First-principles data

KSe [No. 189], neutral interstitial potassium (K<sub>i</sub>), 36-atom simulation cell by AK13 -> highest spin magnetic moment among all atomic sites 0.048 Bohr magnetons
M-type LuTaO4 [C2/c], Re substituting for Lu, 12.5% Re by r²SCAN (remark: doubtful: the result may have an error that comes from the set-up or the analysis) -> highest spin magnetic moment among all atomic sites 1.210 Bohr magnetons
MnFe3Co [Cmmm], (100) surface, 7.9 Å film by HISS -> highest spin magnetic moment among all atomic sites 3.817 Bohr magnetons
natisite-type Na<sub>2</sub>TiGeO<sub>5</sub>, neutral titanium vacancy defect (Vac<sub>Ti</sub>), 36-atom simulation cell by mTASK (remark: doubtful: differences from other cells or methods may come from unequal k-meshes, smearings or other settings) -> highest spin magnetic moment among all atomic sites 1.529 Bohr magnetons
ThCrS<sub>3</sub>(100) slab [No. 62], 3.5 Å thick layer by r²SCAN (remark: not the ground state) -> highest spin magnetic moment among all atomic sites 3.541 Bohr magnetons
Y2CI2 [P-3m1], neutral C vacancy, 45-atom cell by LDA -> highest spin magnetic moment among all atomic sites 0.000 Bohr magnetons
Co2GaGe [Fm-3m], (110) surface, 4.0 Å film by HSE12s (remark: doubtful) -> highest spin magnetic moment among all atomic sites 1.923 Bohr magnetons
fergusonite DyNbO<sub>4</sub>(010) slab, 5.5 Å thick layer by PBEsol -> highest spin magnetic moment among all atomic sites 4.795 Bohr magnetons
Cs<sub>2</sub>PuO<sub>2</sub>Cl<sub>4</sub>(001) slab [No. 12], 11.8 Å thick layer by vdW-DF2 -> highest spin magnetic moment among all atomic sites 2.181 Bohr magnetons
Mo<sub>2</sub>V<sub>2</sub>S<sub>3</sub>Te<sub>5</sub> [No. 156] by HSE12 -> highest spin magnetic moment among all atomic sites 1.649 Bohr magnetons
Ag<sub>2</sub>Cu<sub>2</sub>TeO<sub>6</sub>(010) slab [No. 12], 4.4 Å thick layer by HSEsol (remark: not the ground state) -> highest spin magnetic moment among all atomic sites 0.654 Bohr magnetons
double perovskite LiLa<sub>2</sub>ReO<sub>6</sub>(010) slab, 8.5 Å thick layer by r2SCAN+rVV10 (remark: doubtful: differences from other cells or methods may come from unequal k-meshes, smearings or other settings) -> highest spin magnetic moment among all atomic sites 1.050 Bohr magnetons
BaVS<sub>2</sub>O<sub>8</sub> [No. 148] by r2SCAN+D3(BJ) -> highest spin magnetic moment among all atomic sites 2.453 Bohr magnetons
TlCu<sub>2</sub>BiCl<sub>6</sub> [No. 148], substitutional lead impurity at the bismuth site (Pb<sub>Bi</sub>), site fraction 1/4 by r²SCAN -> highest spin magnetic moment among all atomic sites 0.120 Bohr magnetons
PuOI [P4/nmm] by HSE12s -> highest spin magnetic moment among all atomic sites 4.966 Bohr magnetons
Na<sub>2</sub>PbMnCl<sub>6</sub> [No. 146] by r2SCAN+rVV10 -> highest spin magnetic moment among all atomic sites 4.557 Bohr magnetons
CuMoO<sub>4</sub>-III [No. 2] by r²SCAN (remark: not the ground state) -> highest spin magnetic moment among all atomic sites 0.686 Bohr magnetons
Ca<sub>6</sub>RuO<sub>8</sub> [No. 139] by LDA -> highest spin magnetic moment among all atomic sites 1.382 Bohr magnetons
KSrRhH<sub>6</sub> [No. 216], substitutional ruthenium impurity at the rhodium site (Ru<sub>Rh</sub>), site fraction 1/8 by r²SCAN (remark: doubtful) -> highest spin magnetic moment among all atomic sites 0.601 Bohr magnetons
ordered In<sub>0.25</sub>Ga<sub>0.75</sub>N [No. 160], neutral gallium vacancy defect (Vac<sub>Ga</sub>) (site 1 of 3), 32-atom simulation cell by r²SCAN -> highest spin magnetic moment among all atomic sites 0.579 Bohr magnetons
SrVSi<sub>2</sub>O<sub>7</sub> [No. 63] by WC -> highest spin magnetic moment among all atomic sites 1.000 Bohr magnetons
InGaZnO4 [R3m], Ir substituting for Ga, 1 in 4 by PBEsol (remark: doubtful: differences from other cells or methods may come from unequal k-meshes, smearings or other settings) -> highest spin magnetic moment among all atomic sites 1.046 Bohr magnetons
monazite-type BiPO<sub>4</sub> [No. 14], substitutional molybdenum impurity at the phosphorus site (Mo<sub>P</sub>), site fraction 1/4 by PBEsol (remark: doubtful: the result may have an error that comes from the set-up or the analysis) -> highest spin magnetic moment among all atomic sites 0.447 Bohr magnetons
RbCaVCl6 [P312] by AM05 -> highest spin magnetic moment among all atomic sites 1.891 Bohr magnetons